DFT results

[LAK on r2SCAN geometries] melt-quenched amorphous InGaZnO4 (quench rate 270 K/ps), O atom (bonded to 2 In and 1 Ga; to 2 In, 1 Ga and 1 Zn without the defect; 3.51 Å from the defect) at interstitial H (charge +1; as a hydroxyl; nearest metals Ga at 2.6 Å, Zn at 2.7 Å, In at 2.7 Å, In at 3.0 Å and In at 3.0 Å) (remark: such values missed their lab check; a learned potential made the glass; includes a lasting rearrangement of the glass): quadrupole coupling C_Q of ¹⁷O = 3.91 MHz